compound; space group; case; functional; remark; result
MgAl2GeO6; C2/c; -; LDA; -; average electron effective mass 0.42 m_e
TeSeO4; C2221; -; PBEsol; -; "orientationally averaged electronic relative permittivity εr,∞ 5.923; mean long-wavelength refractive index 2.434"
Ge3Te4; R-3m; -; LDA (VWN); doubtful; DOS within ~0.2 eV of EF 0.546 states/eV per atom
Ba2BiTaO6; R-3; neutral oxygen-site vacancy (V_O), simulation box of 40 atoms; r2SCAN; -; largest host-atom relaxation distance 0.570 angstrom
YTiIr2Al(100) surface; I-4m2; 6.0 Å slab; HSE06; -; DOS within ~0.2 eV of EF 0.288 states/eV per atom
K2PbCr2O8; R-3m; neutral oxygen-site vacancy (V_O) (site 1 of 2), simulation box of 26 atoms; r2SCAN; -; total spin moment per cell 2 μB
SnGe2Si4; C2; -; rev-vdW-DF2; -; calculated HOMO-LUMO energy gap ΔEHL 0.057 eV
CaAuBi2; I4/mmm; -; HSE06; -; calculated VBM–CBM gap 0.00 eV